CaNiIn₄ intermetallic (Cmcm, no. 63) / r²SCAN (remark: not checked against measurements) / Ca s contribution to the projected density of states at the Fermi level: 1 % / Ca d-state weight in the summed PDOS at E_F: 5 % / Ni s contribution to the projected density of states at the Fermi level: 1 % / Ni p-orbital share of the PDOS at E_F: 1 % / Ni d-state weight in the summed PDOS at E_F: 18 % / In s contribution to the projected density of states at the Fermi level: 14 %
Ta₃B₄ (tantalum boride) (Immm, no. 71) / r²SCAN (remark: not checked against measurements) / Ta s contribution to the projected density of states at the Fermi level: 1 % / Ta p-orbital share of the PDOS at E_F: 1 % / Ta d-state weight in the summed PDOS at E_F: 81 % / B s contribution to the projected density of states at the Fermi level: 1 % / B p-orbital share of the PDOS at E_F: 17 %